Simulation summary

At the r2SCAN level, Cs₄Li₂PBi (Amm2) (remark: doubtful) shows a directionally averaged hole effective mass (harmonic mean) of 1.595 m₀.
According to HSE06+D3, Xe (xenon) (Im3̄m) (remark: doubtful) has a directionally averaged hole effective mass (harmonic mean) of 2.031 m₀.
At the rev-vdW-DF2 level, Sn3SiS4Se4 (P2/m) shows a directionally averaged hole effective mass (harmonic mean) of 0.605 m₀.
According to r2SCAN, Ga₂BP₂As (I4̄m2) has a directionally averaged hole effective mass (harmonic mean) of 0.216 m₀, a modulus of rigidity (Hill average) of 67.39 GPa, a modulus of elasticity (Hill average) of 165.1 GPa, a c11 of 195.1 GPa and a c12 of 34.14 GPa.